{"formula": "single-silanol-terminated (101) surface of α-cristobalite SiO2 with a hydroxyl density of 4.9 nm⁻²", "case": "etch step (*O)3SiCl + HF(g) + H2O(g) → (*O)3SiF + HCl(g) + H2O(g) (HF replacing Cl, with H2O as the proton's relay), periodic slab with a lateral area of 1.63 nm²", "xc": "rev-vdW-DF2//r2SCAN+rVV10", "remark": "not checked against measurements", "pre-reaction coadsorption energy of the two molecules (negative values indicate binding) [eV]": -1.24, "reaction energy from separated reactants to separated products [eV]": -0.36, "reaction energy from separated reactants to separated products at the most favorable site found [eV]": -0.46}
{"formula": "3R-MoS2", "case": "interstitial H atom", "xc": "r2SCAN+rVV10", "net atomic charge of H from Bader analysis, defect charge state +1 [e]": 0.15, "net atomic charge of H from Bader analysis, defect charge state 0 [e]": 0.05, "net atomic charge of H from Bader analysis, defect charge state -1 [e]": -0.02}
{"formula": "gas-phase reaction LaCp2(SMe) → LaCp2 + SMe", "xc": "a collision-limit estimate on CCSD(T)//PBE0-D3(BJ)", "remark": "not checked against measurements; a large T1 diagnostic", "log10(k∞,max/s⁻¹) at 200 °C": -23.3, "log10(k∞,max/s⁻¹) at 300 °C": -16.1, "log10(k∞,max/s⁻¹) at 400 °C": -11.1}
{"formula": "amorphous Ga-Zn oxide (Ga:Zn = 1:5)", "case": "O atom (bonded to 1 Ga and 3 Zn; 3.14 Å from the defect) at interstitial H (charge -1; as H on metal; nearest metals Zn at 1.6 Å, Zn at 1.7 Å, Zn at 2.2 Å, Zn at 2.8 Å and Zn at 3.2 Å)", "xc": "HSE06 on r2SCAN geometries", "remark": "such values missed their lab check; a learned potential made the glass; usually not the lowest form at this charge; includes a lasting rearrangement of the glass", "oxygen-17 quadrupolar coupling C_Q [MHz]": 2.98}
{"formula": "zinc blende Si0.5Ge0.5", "case": "interstitial Co atom, atomically ordered alloy, global-minimum geometry for each charge state q", "xc": "HSE", "remark": "not checked against measurements", "defect relaxation volume in charge state +1 at EF = E_VBM [Å³]": 5.8, "relaxation volume at charge +1, Fermi level at the bottom of the conduction band [Å³]": 3.0, "slope of defect formation energy vs. (001) biaxial tensile strain, charge state +1, Fermi level at VBM [meV/%]": -40, "formation energy strain slope, uniaxial tension ∥ [110], q = +1, EF − E_VBM = 0 [meV/%]": -19}
{"formula": "CsCl-type RuAl(110) / C11b WSi2(110) junction", "case": "written bottom/top, 11:8 surface unit cells matched, mismatch strain up to 2.1%, each crystal twisted by 13° from the previous one (close-packed rows)", "xc": "r²SCAN", "remark": "an idealized interface", "net areal charge density σ_Bader of the lower RuAl [e/nm²]": -0.1, "net Bader charge per area of the upper WSi2 [e/nm²]": 0.1}
{"formula": "amorphous Hf2Si2O5N2", "case": "reaction Si-N + H2O → Si-OH + H-N of one molecule with one Si-N bond, at one 1.7 Å bond picked as typical, with the attacked Si bonded to 2 O and 2 N, and the leaving N to 3 Si at angles of 122° and 123° to the bond", "xc": "PBE0-D3(BJ) on r2SCAN+rVV10 geometries", "remark": "not checked against measurements; a learned potential made the glass; other bonds change too; the search is unsure in glasses with a metal", "E(pre-reaction complex) − E(empty glass) − E(free molecule) [eV]": -1.44}
{"formula": "wurtzite-type Al0.67Sc0.33N with gallium substituted on 25% of the cation sites", "case": "σ = 0, monodomain, single SQS configuration, Al20Sc16Ga12N48", "xc": "GGA-PBEsol", "remark": "not checked against measurements", "piezoelectric tensor component e33 [C/m²]": 2.27, "piezoelectric tensor component e31 [C/m²]": -0.69, "piezoelectric tensor component e15 [C/m²]": -0.27, "e31,f [C/m²]": -2.11}